PET-OMat-S (machine-learned potential) gives Zn2Ga2C3 [R3m] (remark: without LO-TO splitting) a maximum zone-center phonon frequency (no LO-TO splitting) of 577 cm-1. PBE predicts that Ga7P4Sb3 [Cm] ((001)-plane biaxial strain: -0.75%) has a d_max from Sb to its first coordination shell of 2.672 Å and a (001) out-of-plane strain of 0.507 %. PET-OMat-S (machine-learned potential) gives ordered Sn0.5Si1.5GeC [Cmm2] a heat of formation of 0.38 eV/atom. PBE+U gives LiGd2Si3 [P6/mmm] a maximum spin magnetic moment on a single atom of 6.960 μB.